compound; symmetry; case; method; remark; result
RuCoSi4; R-3m, No. 166; -; SCAN; -; electronic DOS in a window of about ±0.2 eV centered on the Fermi energy 0.278 states/eV per atom
PtTe; R-3m, No. 166; -; r2SCAN+D3(BJ); -; "electronic DOS in a window of about ±0.2 eV centered on the Fermi energy 0.440 states/eV per atom; average vF 8.416 10⁵ m/s"
fluorite-type cobalt disilicide; -; biaxial ε∥ = -1%, (001) plane; PW91; -; "electronic DOS in a window of about ±0.2 eV centered on the Fermi energy 0.352 states/eV per atom; average vF 7.340 10⁵ m/s; strain energy Es 1.624 meV atom⁻¹; average in-plane stress (σxx + σyy)/2 (tensile > 0) -2.067 GPa"
YCl; -; sheet, +1.2% biaxial strain in its plane; rSCAN; -; "electronic DOS in a window of about ±0.2 eV centered on the Fermi energy 1.800 states/eV per atom; strain energy Es 1.220 meV atom⁻¹; mean in-plane 2D stress (positive = tensile) 0.750 N/m"
Hf2Ti2C3N; R3m, No. 160; at a pressure of 6 GPa; PBE; -; electronic DOS in a window of about ±0.2 eV centered on the Fermi energy 0.182 states/eV per atom
TiCo2Be; Fm-3m; +2.25% biaxial strain in the (110) plane; PBEsol; doubtful; electronic DOS in a window of about ±0.2 eV centered on the Fermi energy 0.192 states/eV per atom
InGaNAs; R3m, No. 160; -; RPBE; doubtful; "electronic DOS in a window of about ±0.2 eV centered on the Fermi energy 0.303 states/eV per atom; average vF 3.560 10⁵ m/s"
Ni4SiGe3; Pm; +2.4% biaxial strain in the (010) plane, other dimensions held; optB88-vdW; -; electronic DOS in a window of about ±0.2 eV centered on the Fermi energy 0.356 states/eV per atom
Y2PdInSn4; P4/mmm, No. 123; -; PBE; -; electronic DOS in a window of about ±0.2 eV centered on the Fermi energy 0.502 states/eV per atom
Y2BiAlO6; Fm-3m, No. 225; at a pressure of 20 GPa; PBE; -; electronic DOS in a window of about ±0.2 eV centered on the Fermi energy 0.163 states/eV per atom
MgGePAs; R3m, No. 160; -; PBE+SOC; -; "electronic DOS in a window of about ±0.2 eV centered on the Fermi energy 0.332 states/eV per atom; average vF 3.104 10⁵ m/s"
PdNi2; C2/c, No. 15; biaxial ε∥ = -0.8%, (010) plane; PW91; -; "electronic DOS in a window of about ±0.2 eV centered on the Fermi energy 1.609 states/eV per atom; spin polarisation in the vicinity of the Fermi level -78.29 %; largest local spin magnetic moment μ_spin 0.700 μB"